DFT results

According to LAK on r²SCAN geometries, an O atom (bonded to 2 Ga and 1 Zn; 3.84 Å from the defect) at an O vacancy holding two H (charge +2; as one H on metal and a hydroxyl; the missing O was bonded to 3 Ga; nearest metals Ga at 1.8 Å, Ga at 2.0 Å, Ga at 2.2 Å, Ga at 3.1 Å and Zn at 3.6 Å) in amorphous Ga-Zn oxide (Ga:Zn = 5:1) (remark: such values missed their lab check; a learned potential made the glass) has a quadrupole coupling C_Q of ¹⁷O of 4.93 MHz.

According to LAK on r²SCAN geometries, an O atom (bonded to 2 Ga and 1 Zn; 1.82 Å from the defect) at interstitial H (charge -1; as a hydroxyl; nearest metals Zn at 2.5 Å, Ga at 2.5 Å, Zn at 2.6 Å, Ga at 2.7 Å and Zn at 2.8 Å) in amorphous phase of In-Ga-Zn-O with 1:1:2 cation stoichiometry (remark: such values missed their lab check; a learned potential made the glass; metals trap two of the electrons, and in HSE06 such forms are almost never as stable as charge +1; includes a lasting rearrangement of the glass) has a quadrupole coupling C_Q of ¹⁷O of 4.59 MHz.

According to LAK on r²SCAN geometries, an O atom (bonded to 3 In and 1 Zn; to 4 In without the defect; 3.77 Å from the defect) at an O vacancy (charge +2; the missing O was bonded to 3 In and 1 Ga; nearest metals In at 2.4 Å, In at 2.4 Å, In at 2.5 Å, Ga at 2.6 Å and Ga at 2.6 Å) in amorphous phase of In-Ga-Zn-O with 2:3:1 cation stoichiometry (remark: such values missed their lab check; a learned potential made the glass; includes a lasting rearrangement of the glass) has a quadrupole coupling C_Q of ¹⁷O of 3.08 MHz.

At the LAK on r²SCAN geometries level, an O atom (bonded to 1 In and 2 Ga; 3.69 Å from the defect) at interstitial H (charge +1; as a hydroxyl; nearest metals Ga at 2.6 Å, Ga at 2.6 Å, Ga at 2.7 Å, Ga at 3.1 Å and In at 3.3 Å) in non-crystalline In-Ga oxide of metal composition In:Ga = 1:2 (remark: such values missed their lab check; a learned potential made the glass; includes a lasting rearrangement of the glass) shows a quadrupole coupling C_Q of ¹⁷O of 4.65 MHz.

According to r2SCAN meta-GGA, an O atom (bonded to 2 Ga and 1 Zn; 2.85 Å from the defect) at an O vacancy holding one H (charge -1; as H on metal; the missing O was bonded to 2 Ga and 1 Zn; nearest metals Ga at 1.9 Å, Zn at 2.1 Å, Ga at 2.6 Å, Zn at 3.0 Å and Zn at 3.1 Å) in amorphous Ga-Zn oxide (Ga:Zn = 1:1) (remark: such values missed their lab check; a learned potential made the glass; metals trap two of the electrons) has a quadrupole coupling C_Q of ¹⁷O of 4.48 MHz and a field-gradient asymmetry η of 0.25.

According to HSE06 on r²SCAN geometries, an O atom (bonded to 4 Zn; 3.58 Å from the defect) at interstitial H (charge -1; as H on metal; nearest metals Zn at 1.6 Å, Zn at 1.7 Å, Zn at 2.5 Å, Zn at 3.0 Å and Ga at 3.0 Å) in non-crystalline Ga-Zn oxide of metal composition Ga:Zn = 1:5 (remark: such values missed their lab check; a learned potential made the glass; usually not the lowest form at this charge; includes a lasting rearrangement of the glass) has a quadrupole coupling C_Q of ¹⁷O of 3.02 MHz.

At the HSE06 on r²SCAN geometries level, an O atom (bonded to 3 In and 1 Ga; 3.14 Å from the defect) at interstitial H (charge -1; as a hydroxyl; nearest metals In at 2.3 Å, In at 2.4 Å, In at 2.7 Å, In at 2.9 Å and In at 2.9 Å) in amorphous In-Ga oxide (In:Ga = 3:1) (remark: such values missed their lab check; a learned potential made the glass; metals trap two of the electrons, and in HSE06 such forms are almost never as stable as charge +1) shows a quadrupole coupling C_Q of ¹⁷O of 2.93 MHz.

According to r2SCAN meta-GGA, an O atom (bonded to 2 Ga and 2 Zn at 1.84 to 2.18 Å) in amorphous phase of In-Ga-Zn-O with 3:2:1 cation stoichiometry (defect-free quenched configuration #7) (remark: such values missed their lab check; a learned potential made the glass) has a quadrupole coupling C_Q of ¹⁷O of 3.17 MHz and a field-gradient asymmetry η of 0.81.